First-principles data

With ωB97M-V//ωB97X-D3(BJ), we obtain for the gas-phase ion-pair formation e⁻ + SiBrI2 → SiBrI⁺ + I⁻ + e⁻ (remark: not checked against measurements) a thermochemical threshold energy at 0 K of 7.38 eV.
Calculations on interstitial Cu in zinc-blende AlP in F-43m (charge +1, no free-carrier scattering, 1e20 defects/cm³) with HSE06 (partly with r²SCAN force constants) + T-matrix and Boltzmann transport (remark: the same calculation in r2SCAN missed its lab check on dopants that give free carriers; the defect's scattering is probably a little low) yield a mean phonon-defect scattering rate from the force-constant change alone (1 THz) of 0.0067 ns⁻¹, a mean phonon-defect scattering rate from the force-constant change alone (1.5 THz) of 0.049 ns⁻¹, a mean phonon-defect scattering rate from the force-constant change alone (2 THz) of 0.24 ns⁻¹, a mean phonon-defect scattering rate from the force-constant change alone (3 THz) of 5.0 ns⁻¹, a mean phonon-defect scattering rate from the force-constant change alone (4 THz) of 26 ns⁻¹ and a mean phonon-defect scattering rate from the force-constant change alone (6 THz) of 47 ns⁻¹.
Calculations on F on O's site next to F on O's site in α-quartz SiO2 in P3221 (charge +1, spin 1/2, about C1 symmetry, nucleus: O with 2 Si at 1.58 to 1.64 Å, 3.38 Å from the atom with the most spin) with DFT-HSE06 (remark: this charge is never the stable one) yield an isotropic ¹⁷O hyperfine coupling a of -57.1 MHz, an axial ¹⁷O hyperfine coupling b (A∥ = a + 2b) of -5.39 MHz, a quadrupole coupling eQVzz/h of ¹⁷O of -6.13 MHz, a field-gradient asymmetry η of 0.12, a net spin on the atom (in its Voronoi cell) of 0.043 electrons and a net s spin on the atom (in its PAW sphere) of 0.006 electrons.
With DD-PBE0 on HSE06 geometries, we obtain for Y_Si in diamond cubic elemental silicon (charge 0, spin 1/2, about C1 symmetry, nucleus: Si with 4 Si at 2.32 to 2.37 Å, 2.32 Å from the atom with the most spin) (remark: sensitive to the k-mesh) a net spin on the atom (in its Voronoi cell) of 0.022 electrons.
With PBE0-D3(BJ)//ωB97X-D3(BJ), we obtain for the gas-phase ion-pair formation e⁻ + HfCl3(NEtMe) → HfCl2(NEtMe)⁺ (rearranged) + Cl⁻ + e⁻ (remark: not checked against measurements) a thermochemical threshold energy at 0 K of 8.14 eV.
Calculations on an O atom (bonded to O, and to Si of the surface) of intact adsorbed O2 on bare C54-phase TiSi₂(001) (coverage 0.64 per nm²) with r²SCAN on r²SCAN+rVV10 geometries (remark: the thin slab distorts; the surface is metastable, as it has a lower form; at best metastable, as a reacted form is lower) yield a Bader charge of O (ground state) of -0.80 e, a Bader charge of O (with the core hole, counting its charge) of -0.57 e and an adsorbate's gain of Bader electrons with the core hole (which overstates the charge transfer) of 0.75.
Calculations on an unsupported (001) nanosheet comprising 6 cationic layers of orthorhombic Pca21-Hf₀.₅Zr₀.₅O₂ (polar axis c, Hf and Zr in alternate planes, at +3% biaxial strain, with 1 × (OH⁻ added on the positive face and H⁺ added on the negative face) per 28 Å² cell) with HSE06 on r²SCAN+rVV10 geometries (remark: not checked against measurements; sensitive to the arrangement of H; the k-mesh can miss a band edge) yield an electron affinity (from the bulk band edge, polarization's positive face) of 1.92 eV and an electron affinity (from the bulk band edge, polarization's negative face) of 1.16 eV.
Calculations on Nᵢ in wurtzite aluminium nitride (charge +1, spin 1, about Cs symmetry, nucleus: Al with 4 N at 1.86 to 1.90 Å, 4.43 Å from the atom with the most spin, mean of 2 alike) with DD-PBE0 on HSE06 geometries (remark: the isotropic part lacks core polarization) yield an isotropic ²⁷Al hyperfine coupling a of 2.79 MHz and an axial ²⁷Al hyperfine coupling b (A∥ = a + 2b) of 0.49 MHz.
With r²SCAN+rVV10, we obtain for the non-polar Pbcn phase of HfO₂ with 6.25% of the cations replaced by Mn and 3.12% of the O sites vacant for charge compensation (stress-free, one quasi-random Hf30Mn2O62 cell) a volume per cation site of 36.08 Å³ and a net spin moment of the cell (from a start with parallel spins) of 10 μB.
With DFT-r2SCAN, we obtain for W substituting for Ta in amorphous Ta₇₅Si₂₅ (mean over sites) (remark: not checked against measurements; a learned potential made the glass) a substitution energy (against bulk W and bulk Ta) of 0.11 eV.
With r²SCAN+rVV10, we obtain for one CH4 molecule in H-containing amorphous SiBCN (8 at.% H, simulated as Si₂₈B₂₄N₅₄C₈H₁₀) (at one cell's bottleneck, in a ring of 4 Si, 3 B and 7 N atoms, centred 1.54 Å from the nearest atom of the undisturbed glass, closest contact H to B 1.56 Å, at the transition state) (remark: the glass is a bond-switching model; for the intact gas, which may also react with the glass) a Bader charge of the molecule of -0.04 e, a longest bond length in the molecule of 1.105 Å, a largest displacement of an atom of the glass of 0.98 Å and a strain energy of the glass of 1.72 eV.
With HSE06 on r²SCAN geometries, we obtain for the Mg recoil in MgO (magnesium monoxide) in Fm3̄m (bonded to 6 O, 184-atom cell at 0 K, kicked along [-0.03 0.87 1], 41° from pointing at a bonded neighbour, on a line that passes 0.2 Å from the Mg atom 3.0 Å ahead, one trajectory after a recoil of 39.1 eV) (remark: not checked against measurements; may depend on the cell's size, as an interstitial ended nearer an image of its vacancy) an energy stored in the relaxed damage of 9.70 eV.
Calculations on L21 Cu₂HfAl with RPBE (remark: not checked against measurements) yield an electron-phonon coupling constant λ of 0.322, a transport electron-phonon coupling constant λ_tr of 0.363 and a logarithmic average phonon energy ω_log of 11.7 meV.
With HISS + one-dimensional multiphonon theory with HSE06 coupling, we obtain for Sn on Ga's site next to a vacancy of O in InGaZnO4 in P2/m (with its cations ordered, on the O site with 2 Ga + 2 Zn neighbours at a mean 1.99 Å, net spin 0 μB at charge +3 and 1 μB at charge +2, in a metastable form at charge +3) (remark: one charge is never the lowest (negative U); the pair isn't bound at some charges; from an extrapolated curve; near or past the s-wave limit, so it only shows fast capture; such values missed their lab check badly, and real capture can be far faster) a direct multiphonon capture cross-section at 300 K (electron capture at charge +3) of 1.8e-13 cm².
Calculations on the aqueous conversion of [In(NH3)3(OH)(H2O)2]²⁺ (octahedral, singlet) to [In(NH3)3(OH)(H2O)]²⁺ (trigonal bipyramidal, singlet) (balanced by liquid water) with LC-ωPBE-D3(BJ)/SMD//B3LYP-D4 with no outer waters (remark: not checked against measurements) yield a standard Gibbs energy change at 25 °C of 7.3 kJ/mol.
Calculations on Hf-substituted anatase TiO₂ (1 Hf on Ti sites per 8 formula units) ((101) film at 0% biaxial strain, space group P-42m) with HSE06 on r²SCAN+rVV10 geometries (remark: not checked against measurements) yield a theoretical band gap of 3.69 eV.
With r²SCAN-D4//ωB97X-D3(BJ), we obtain for the gas-phase reaction e + BO₂ → BO + O⁺ + 2e (remark: not checked against measurements) a thermochemical threshold energy at 0 K of 19.48 eV.
Calculations on the reaction MoF6 → MoF5* + F* at a full inhibitor layer of butanethiol (bound by BuSH → C4H9* + S* + ½ H2; 2.7 per nm²) on W (110), bare (1.48 nm² cell) with rev-vdW-DF2//r²SCAN+rVV10 (remark: not checked against measurements; the inhibitors move aside, over an unknown barrier) yield a reaction energy (from the separated reactants to the adsorbed products) of -1.98 eV.
With B2GP-PLYP-D3(BJ)//ωB97X-D3(BJ), we obtain for the gas-phase dissociation SiH(OMe)2 → SiH(OMe) + OCH3 (remark: not checked against measurements) a bond dissociation energy at 0 K of 3.39 eV.
With DFT-r2SCAN, we obtain for H interstitial in an amorphous In-Zn mixed oxide (In:Zn = 2:1 by moles of metal) (168-atom sample no. 7) (remark: a learned potential made the glass; not checked against measurements) a mean energy over all O sites, relative to the most stable form found (charge +1) of 0.79 eV and a standard deviation of the energy over all O sites (charge +1) of 0.39 eV.
With r²SCAN+rVV10, we obtain for the reaction NH3(g) → NH2* + H* (dissociative adsorption) at two neighbouring top atoms (bare Si and bare Si) on otherwise hydrogen-covered 4H-SiC(0001) (0.98 nm² cell) a N-Si distance at the transition state (a bond that the reaction forms) of 1.84 Å, a H-Si distance at the transition state (a bond that the reaction forms) of 1.98 Å, a N-H distance at the transition state (a bond that the reaction breaks) of 1.26 Å and a lower bound on the transition state's imaginary frequency of 1005 cm-1.
Calculations on Ni migration by the vacancy mechanism in TiTaN2 in I41/amd (an ordered alloy, on N's site, paired with a vacancy of N) with optB86b-vdW on r²SCAN geometries (remark: not checked against measurements) yield a solute-vacancy binding energy (positive if they attract) of 0.48 eV.
Calculations on the elementary step Al(C₂H₅)₃* + TiBr₄* → Al(C₂H₅)₃Br* + TiBr₃* on the Al-terminated (110) surface of γ-TiAl with optB88-vdW//rev-vdW-DF2 (remark: the same calculation in rev-vdW-DF2 missed its lab check; the saddle is only one stage's, and another may be higher; DFT didn't follow the whole path) yield an activation barrier from the separately adsorbed reactants of 0.48 eV.
Calculations on the gas-phase dissociative ionization e⁻ + GeOF2 → GeOF + F⁺ + 2 e⁻ with ωB97M-V//ωB97X-D3(BJ) (remark: not checked against measurements) yield a thermochemical threshold energy at 0 K of 21.86 eV.
Calculations on In_Ga in zinc-blende gallium(III) antimonide in F4̄3m (neutral) with DFT-r2SCAN yield an on-site force constant of In (in any direction) of 8.0 eV/Å².
Calculations on the reaction Si-N + NH3 → Si-NH2 + H-N of one molecule with one Si-N bond in amorphous Si3N4 (at one 1.8 Å bond picked for a low transition state, with the attacked Si bonded to 4 N, and the leaving N to 3 Si at angles of 114° and 115° to the bond) with r²SCAN on r²SCAN+rVV10 geometries (remark: not checked against measurements; a learned potential made the glass; other bonds change too) yield an energy of the molecule beside the bond before it reacts (relative to the free gas and the empty glass) of -0.40 eV.
With LDA on r²SCAN+rVV10 geometries, we obtain for a shorted capacitor of polar (Pca21) Hf0.5Zr0.5O2 (001) between Mo(110) electrodes (8 cation planes thick, ordered alloy, bcc Mo strained to fit the film, abrupt single-domain model, polarization counted from cubic fluorite, with 1/2 O added for each outermost cation at its top interface, polarized away from the top interface) (remark: not checked against measurements) an out-of-plane electric field in the film (negative if it opposes the polarization) of -0.2 MV/cm.
With DFT-PBEsol, we obtain for polar orthorhombic (Pca21) Hf0.5Zr0.5O2 with Lu on 12.5% of the cation sites and Nb on 12.5% of the cation sites (stress-free, one quasi-random Hf12Zr12Lu4Nb4O64 cell, uniform polarization reversal through the tetragonal structure) (remark: the same calculation in r2SCAN+rVV10 missed its lab check; real films switch at far lower fields) an intrinsic coercive field from the path's steepest slope (forward) of 11.4 MV/cm and an intrinsic coercive field from the path's steepest slope (backward) of 12.0 MV/cm.
With DFT-PBEsol, we obtain for perovskite CaTiO3 with 3 Sn for Ti in 8 formula units (one quasi-random cell, stress-free, space group P1, pseudocubic axes a ≤ b ≤ c) (remark: not checked against measurements; includes local shifts around the defects) a mean polar displacement of Ti along a of 0.047 Å, a mean polar displacement of Ti along b of 0.022 Å and a mean polar displacement of Ti along c of 0.037 Å.
With DFT-r2SCAN, we obtain for STHs (O-O peroxide defect, q = +2) in a-Ga-Zn-O (Ga/Zn = 1/5) (on atoms within a few Å of an O site at the top of the valence band, originally bonded to Zn at 1.89 Å, Zn at 1.90 Å, Zn at 1.92 Å) (remark: a learned potential made the glass; not checked against measurements, and a related check on crystals missed; a single hole may be bound too weakly; one site in one model; the holes would rather be in the valence band) an effective correlation energy U of 0.41 eV.
Calculations on anatase TiO2 with 1 Ga for Ti and 1 V for Ti in 8 formula units (lowest arrangement found, stress-free) with DFT-PBEsol (remark: the same calculation in r2SCAN+rVV10 missed its lab check; these methods wrongly put other TiO2 phases below rutile) yield an energy relative to the rutile phase of -19.0 meV per formula unit.
With RPBE//rev-vdW-DF2, we obtain for cleavage of hydrogen from surface-bound PH₃, with PH₂ and H both staying adsorbed, on Mo₃Si(110) terminated by silicon (remark: not checked against measurements) a reaction energy (each species adsorbed separately) of 0.27 eV.